{"compound": "SrYCd₄ intermetallic", "space_group": "I-4m2, no. 119", "system": "using the SrYGa₄ cell parameters", "method": "GGA-PBEsol", "minimum optical phonon frequency ω_min at the Γ point (imaginary modes negative) [cm⁻¹]": -56.37}